DFT (PBEsol) run on hexagonal GaN (P63mc, no. 186), wurtzite-type, pure shear stress on (0001) along [1-100] added to a fixed isotropic tension of 2 GPa, cell otherwise relaxed, stress and strain taken from the prestressed state (remark: not checked against measurements) finished: ideal shear strength (first peak of the true stress) = 19.8 GPa, engineering shear strain at the peak stress = 33.3 %
DFT (PBEsol) run on cubic Rh (Fm-3m, no. 225), sheared along [-1-12] on (111), cell otherwise free to relax (remark: the same calculation in r2SCAN missed its lab check) finished: ideal shear strength (first peak of the true stress) = 22.3 GPa
RPBE run on cubic Au (Fm-3m, no. 225), sheared along [100] on (001), cell otherwise free to relax (remark: the same calculation in r2SCAN missed its lab check; so low a stress is rough, and there may be a later peak) finished: ideal shear strength (first peak of the true stress) = 0.86 GPa
RPBE run on Ag (Fm-3m), in shear on (111) along [11-2], other stresses relaxed (remark: the same calculation in r2SCAN missed its lab check; so low a stress is rough, and there may be a later peak) finished: ideal shear strength (first peak of the true stress) = 1.03 GPa
HSE06 on r2SCAN geometries run on hexagonal SiC (P63mc, no. 186), 4H, (0001)[1-100] shear, all other stress components relaxed (remark: the same calculation in r2SCAN missed its lab check) finished: ideal shear strength (estimated at r2SCAN's peak strain) = 33.7 GPa
r2SCAN meta-GGA run on C (Fd-3m), in shear on (110) along [1-10], other stresses relaxed (remark: this method missed its lab check; another distortion may set in much earlier) finished: ideal shear strength (first peak of the true stress) = 139.4 GPa, ratio of the ideal strength to the shear modulus = 0.280
DFT (PBEsol) run on Ir (Fm-3m), under a constant hydrostatic pressure of 4 GPa, in shear on (111) along [11-2], other stresses relaxed, stress and strain counted from the hydrostatic state (remark: not checked against measurements; in r2SCAN an instability sets in before the peak) finished: ideal shear strength (first peak of the true stress) = 21.4 GPa, engineering shear strain at the peak stress = 15.4 %
RPBE run on Si (Fd-3m, no. 227), ordered B-for-Si substitution (1 per 16 Si sites), charge-neutral Si15B cell with F-43m symmetry, sheared on the (111) plane in the [11-2] direction, remaining stresses relaxed to zero (remark: not checked against measurements; earlier instabilities weren't tested) finished: ideal shear strength (first peak of the true stress) = 7.98 GPa, engineering shear strain at the peak stress = 31.5 %, change in the ideal shear strength from the pure host's = 2.3 %
RPBE run on cubic TiN (Fm-3m, no. 225), (110)[1-10] shear at a constant hydrostatic pressure of 8 GPa, other stress components relaxed, stress and strain relative to the hydrostatic state (remark: not checked against measurements; in r2SCAN an instability sets in before the peak) finished: ideal shear strength (first peak of the true stress) = 30.9 GPa, engineering shear strain at the peak stress = 21 %
r2SCAN meta-GGA run on monoclinic HfO2 (P21/c, no. 14), baddeleyite type, a < b < c, β = 100°, shear plane (110), shear direction [00-1], all other σ_ij = 0 (remark: this method missed its lab check) finished: ideal shear strength (first peak of the true stress) = 8.65 GPa, ratio of the ideal strength to the shear modulus = 0.094
r2SCAN meta-GGA run on Ge (Fd-3m), ordered alloy with Si on 1 of 2 Ge sites, neutral GeSi cell of symmetry F-43m, in shear on (111) along [11-2], other stresses relaxed (remark: not checked against measurements; earlier instabilities weren't tested) finished: ideal shear strength (first peak of the true stress) = 8.02 GPa, engineering shear strain at the peak stress = 31.5 %, change in the ideal shear strength from the pure host's = 29.6 %
r2SCAN meta-GGA run on tetragonal WSi2 (I4/mmm, no. 139), C11b-type structure, fully relaxed shear deformation in the (011)[100] system (remark: this method missed its lab check; in r2SCAN an instability sets in before the peak) finished: ideal shear strength (first peak of the true stress) = 28.5 GPa, ratio of the ideal strength to the shear modulus = 0.130
DFT (PBEsol) run on trigonal SiO2 (P3121, no. 152), trigonal α-quartz lattice, (01-11)[2-1-10] shear loading, other strains unconstrained (remark: the same calculation in r2SCAN missed its lab check; the indices depend on the axes' setting, which may be turned 180° about c from the usual one) finished: ideal shear strength (first peak of the true stress) = 11.2 GPa
r2SCAN meta-GGA run on cubic BAs (F-43m, no. 216), sheared along [-1-12] on (111), cell otherwise free to relax (remark: this method missed its lab check) finished: ideal shear strength (first peak of the true stress) = 30.1 GPa, ratio of the ideal strength to the shear modulus = 0.245
r2SCAN meta-GGA run on cubic AlNi (Pm-3m, no. 221), sheared along [11-1] on (123), cell otherwise free to relax (remark: this method missed its lab check) finished: ideal shear strength (first peak of the true stress) = 12.2 GPa, ratio of the ideal strength to the shear modulus = 0.222
r2SCAN meta-GGA run on cubic Fe (Im-3m, no. 229), sheared along [1-10] on (110), cell otherwise free to relax (remark: the same calculation in PBEsol missed its lab check; functionals differ widely for this metal) finished: ideal shear strength (first peak of the true stress) = 6.48 GPa